{"formula": "amorphous oxide with a metal composition of In:Ga:Zn = 5:1:3", "case": "O atom (bonded to 2 In and 2 Zn; 3.72 Å from the defect) at an O vacancy (charge +2; the missing O was bonded to 2 In and 2 Zn; nearest metals Zn at 1.8 Å, Zn at 2.0 Å, In at 2.4 Å, In at 2.4 Å and Ga at 3.1 Å)", "xc": "HSE06 on r2SCAN geometries", "remark": "such values missed their lab check; a learned potential made the glass; includes a lasting rearrangement of the glass", "¹⁷O QCC (C_Q) [MHz]": -2.17}
{"formula": "amorphous oxide with a metal composition of In:Ga:Zn = 2:3:1", "case": "O atom (bonded to 2 Ga and 2 Zn at 1.85 to 2.19 Å), defect-free, quenched sample 4", "xc": "HSE06 on r2SCAN geometries", "remark": "such values missed their lab check; a learned potential made the glass", "¹⁷O QCC (C_Q) [MHz]": -2.18}
{"formula": "amorphous gallium zinc oxide with an atomic Ga:Zn ratio of 1:2", "case": "O atom (bonded to 1 Ga and 2 Zn; 3.47 Å from the defect) at an O vacancy (charge 0; the missing O was bonded to 1 Ga and 2 Zn; nearest metals Zn at 1.3 Å, Ga at 1.6 Å, Zn at 1.7 Å, Zn at 3.4 Å and Ga at 3.5 Å)", "xc": "HSE06 on r2SCAN geometries", "remark": "such values missed their lab check; a learned potential made the glass", "¹⁷O QCC (C_Q) [MHz]": 5.27}
{"formula": "amorphous indium gallium oxide with an atomic In:Ga ratio of 3:1", "case": "O atom (bonded to 4 In; 2.82 Å from the defect) at an O vacancy (charge 0; the missing O was bonded to 2 In and 1 Ga; nearest metals In at 1.6 Å, Ga at 1.6 Å, In at 2.3 Å, In at 3.2 Å and Ga at 3.5 Å)", "xc": "LAK on r2SCAN geometries", "remark": "such values missed their lab check; a learned potential made the glass", "¹⁷O QCC (C_Q) [MHz]": -1.18}
{"formula": "amorphous oxide with a metal composition of In:Ga:Zn = 3:2:1", "case": "O atom (bonded to 1 Ga and 2 Zn at 1.84 to 1.97 Å), defect-free, quenched sample 8", "xc": "HSE06 on r2SCAN geometries", "remark": "such values missed their lab check; a learned potential made the glass", "¹⁷O QCC (C_Q) [MHz]": -4.47}
{"formula": "amorphous In-Zn oxide (In:Zn = 1:5)", "case": "O atom (bonded to 1 In and 3 Zn; 2.84 Å from the defect) at interstitial H (charge +1; as a hydroxyl; nearest metals Zn at 2.2 Å, Zn at 2.4 Å, Zn at 2.5 Å, Zn at 2.6 Å and Zn at 3.0 Å)", "xc": "HSE06 on r2SCAN geometries", "remark": "such values missed their lab check; a learned potential made the glass; includes a lasting rearrangement of the glass", "¹⁷O QCC (C_Q) [MHz]": -1.81}
{"formula": "amorphous gallium zinc oxide with an atomic Ga:Zn ratio of 5:1", "case": "O atom (bonded to 2 Ga and 1 Zn; 3.65 Å from the defect) at an O vacancy (charge +2; the missing O was bonded to 2 Ga and 2 Zn; nearest metals Ga at 2.2 Å, Ga at 2.4 Å, Zn at 2.5 Å, Zn at 2.8 Å and Ga at 3.4 Å)", "xc": "r2SCAN", "remark": "such values missed their lab check; a learned potential made the glass", "¹⁷O QCC (C_Q) [MHz]": 5.39, "asymmetry parameter η of the electric field gradient tensor": 0.73}
{"formula": "amorphous In-Zn oxide (In:Zn = 1:2)", "case": "O atom (bonded to 1 In and 3 Zn; 3.60 Å from the defect) at an O vacancy with one H 4.2 Å away (charge -1; as H on metal; the missing O was bonded to 2 In and 2 Zn; the metals nearest to the vacant site are In at 1.6 Å, Zn at 2.0 Å, Zn at 2.5 Å, In at 3.1 Å and Zn at 3.3 Å)", "xc": "r2SCAN", "remark": "such values missed their lab check; a learned potential made the glass; it may ionize in a larger cell; metals trap two of the electrons, and in HSE06 such forms are almost never as stable as charge +1; the sign means little, as η is near 1", "¹⁷O QCC (C_Q) [MHz]": 2.58, "asymmetry parameter η of the electric field gradient tensor": 0.97}
{"formula": "amorphous oxide with a metal composition of In:Ga:Zn = 2:1:3", "case": "O atom (bonded to 3 In and 1 Zn; 3.77 Å from the defect) at an O vacancy holding one H (charge -1; as H on metal; the missing O was bonded to 2 In and 2 Zn; nearest metals Zn at 1.8 Å, Zn at 1.9 Å, In at 2.4 Å, In at 3.1 Å and Zn at 3.5 Å)", "xc": "LAK on r2SCAN geometries", "remark": "such values missed their lab check; a learned potential made the glass; the structure isn't a minimum in HSE06; it may ionize in a larger cell; metals trap two of the electrons, and in HSE06 such forms are almost never as stable as charge +1", "¹⁷O QCC (C_Q) [MHz]": 2.53}
{"formula": "amorphous indium zinc oxide with an atomic In:Zn ratio of 5:1", "case": "O atom (bonded to 3 In and 1 Zn at 2.07 to 2.20 Å), defect-free, quenched sample 3", "xc": "HSE06 on r2SCAN geometries", "remark": "such values missed their lab check; a learned potential made the glass", "¹⁷O QCC (C_Q) [MHz]": 2.69}
{"formula": "amorphous In-Ga-Zn oxide (In:Ga:Zn = 1:4:1)", "case": "O atom (bonded to 3 Ga at 1.86 to 1.90 Å), defect-free, quenched sample 8", "xc": "r2SCAN", "remark": "such values missed their lab check; a learned potential made the glass", "¹⁷O QCC (C_Q) [MHz]": 4.82, "asymmetry parameter η of the electric field gradient tensor": 0.39}
{"formula": "amorphous indium gallium oxide with an atomic In:Ga ratio of 1:2", "case": "O atom (bonded to 1 In and 3 Ga at 1.89 to 2.45 Å), defect-free, quenched sample 7", "xc": "r2SCAN", "remark": "such values missed their lab check; a learned potential made the glass", "¹⁷O QCC (C_Q) [MHz]": 3.30, "asymmetry parameter η of the electric field gradient tensor": 0.74}
{"formula": "amorphous InGaZnO4", "case": "O atom (bonded to 3 In and 1 Ga; 3.07 Å from the defect) at an O vacancy holding two H (charge 0; as one H on metal and a hydroxyl; the missing O was bonded to 3 In; nearest metals In at 2.0 Å, In at 2.2 Å, In at 2.3 Å, Zn at 3.0 Å and In at 3.2 Å)", "xc": "r2SCAN", "remark": "such values missed their lab check; a learned potential made the glass; includes a lasting rearrangement of the glass", "¹⁷O QCC (C_Q) [MHz]": 2.86, "asymmetry parameter η of the electric field gradient tensor": 0.43}
{"formula": "amorphous oxide with a metal composition of In:Ga:Zn = 2:1:2", "case": "O atom (neighbours In at 2.06 Å (which has 4 O), In at 2.10 Å (6 O), In at 2.23 Å (5 O); 2.81 Å from the defect) at interstitial H (charge -1; as H on metal; nearest metals Zn at 1.6 Å, In at 1.9 Å, Ga at 3.4 Å, Zn at 3.5 Å and Zn at 3.5 Å)", "xc": "LAK on r2SCAN geometries", "remark": "such values missed their lab check; a learned potential made the glass; usually not the lowest form at this charge", "¹⁷O QCC (C_Q) [MHz]": 2.45, "asymmetry parameter η of the electric field gradient tensor": 0.15}
{"formula": "amorphous gallium zinc oxide with an atomic Ga:Zn ratio of 2:1", "case": "O atom (neighbours Ga at 1.87 Å (which has 4 O), Ga at 1.87 Å (4 O), Ga at 2.07 Å (3 O); 3.14 Å from the defect) at an O vacancy (charge 0; the missing O was bonded to 3 Ga; nearest metals Ga at 1.4 Å, Ga at 1.5 Å, Ga at 2.8 Å, Ga at 3.4 Å and Ga at 3.6 Å)", "xc": "r2SCAN", "remark": "such values missed their lab check; a learned potential made the glass; includes a lasting rearrangement of the glass", "¹⁷O QCC (C_Q) [MHz]": 6.00, "asymmetry parameter η of the electric field gradient tensor": 0.41}
{"formula": "amorphous indium gallium oxide with an atomic In:Ga ratio of 2:1", "case": "O atom (bonded to 2 In and 2 Ga at 1.90 to 2.33 Å), defect-free, quenched sample 8", "xc": "HSE06 on r2SCAN geometries", "remark": "such values missed their lab check; a learned potential made the glass", "¹⁷O QCC (C_Q) [MHz]": -2.08}
{"formula": "amorphous gallium zinc oxide with an atomic Ga:Zn ratio of 1:1", "case": "O atom (bonded to 1 Ga and 2 Zn; 2.90 Å from the defect) at an O vacancy (charge 0; the missing O was bonded to 1 Ga and 2 Zn; nearest metals Ga at 1.5 Å, Zn at 1.8 Å, Zn at 2.1 Å, Ga at 2.8 Å and Ga at 3.3 Å)", "xc": "r2SCAN", "remark": "such values missed their lab check; a learned potential made the glass; the sign means little, as η is near 1", "¹⁷O QCC (C_Q) [MHz]": 5.20, "asymmetry parameter η of the electric field gradient tensor": 0.91}
{"formula": "amorphous Ga2O3", "case": "O atom (bonded to 4 Ga at 1.92 to 2.07 Å), defect-free, quenched sample 6", "xc": "r2SCAN", "remark": "such values missed their lab check; a learned potential made the glass", "¹⁷O QCC (C_Q) [MHz]": 2.48, "asymmetry parameter η of the electric field gradient tensor": 0.53}
{"formula": "amorphous gallium zinc oxide with an atomic Ga:Zn ratio of 1:5", "case": "O atom (bonded to 4 Zn; 3.73 Å from the defect) at an O vacancy holding one H (charge +1; as H on metal; the missing O was bonded to 4 Zn; nearest metals Zn at 1.8 Å, Zn at 1.9 Å, Zn at 2.6 Å, Zn at 2.7 Å and Zn at 3.1 Å)", "xc": "r2SCAN", "remark": "such values missed their lab check; a learned potential made the glass", "¹⁷O QCC (C_Q) [MHz]": -2.52, "asymmetry parameter η of the electric field gradient tensor": 0.46}
{"formula": "amorphous indium zinc oxide with an atomic In:Zn ratio of 2:1", "case": "O atom (bonded to 2 In and 2 Zn at 2.03 to 2.21 Å), defect-free, quenched sample 4", "xc": "r2SCAN", "remark": "such values missed their lab check; a learned potential made the glass", "¹⁷O QCC (C_Q) [MHz]": 3.42, "asymmetry parameter η of the electric field gradient tensor": 0.88}
{"formula": "amorphous In-Ga-Zn oxide (In:Ga:Zn = 10:1:1)", "case": "O atom (bonded to 3 In and 1 Ga; to 2 In and 1 Ga without the defect; 3.49 Å from the defect) at an O vacancy (charge +2; the missing O was bonded to 3 In and 1 Ga; nearest metals Ga at 2.0 Å, In at 2.3 Å, In at 2.4 Å, In at 2.9 Å and In at 3.5 Å)", "xc": "LAK on r2SCAN geometries", "remark": "such values missed their lab check; a learned potential made the glass; includes a lasting rearrangement of the glass", "¹⁷O QCC (C_Q) [MHz]": 2.96}
{"formula": "amorphous oxide with a metal composition of In:Ga:Zn = 1:1:2", "case": "O atom (bonded to 1 In and 3 Zn; 3.49 Å from the defect) at interstitial H (charge +1; as a hydroxyl; nearest metals Zn at 2.3 Å, Zn at 2.4 Å, Ga at 2.8 Å, Zn at 3.1 Å and Ga at 3.2 Å)", "xc": "r2SCAN", "remark": "such values missed their lab check; a learned potential made the glass", "¹⁷O QCC (C_Q) [MHz]": 2.15, "asymmetry parameter η of the electric field gradient tensor": 0.85}
{"formula": "amorphous oxide with a metal composition of In:Ga:Zn = 2:1:1", "case": "O atom (bonded to 2 In, 1 Ga and 1 Zn; 3.75 Å from the defect) at an O vacancy (charge 0; the missing O was bonded to 2 In, 1 Ga and 1 Zn; nearest metals Ga at 2.2 Å, Zn at 2.2 Å, In at 2.3 Å, In at 2.6 Å and In at 3.0 Å)", "xc": "r2SCAN", "remark": "such values missed their lab check; a learned potential made the glass; includes a lasting rearrangement of the glass", "¹⁷O QCC (C_Q) [MHz]": -2.08, "asymmetry parameter η of the electric field gradient tensor": 0.76}
{"formula": "amorphous In-Ga-Zn oxide (In:Ga:Zn = 4:1:1)", "case": "O atom (bonded to 1 In and 2 Ga; 3.31 Å from the defect) at interstitial H (charge +1; as a hydroxyl; nearest metals Zn at 2.3 Å, Ga at 2.5 Å, In at 2.6 Å, In at 3.4 Å and In at 3.4 Å)", "xc": "HSE06 on r2SCAN geometries", "remark": "such values missed their lab check; a learned potential made the glass; includes a lasting rearrangement of the glass", "¹⁷O QCC (C_Q) [MHz]": 4.46}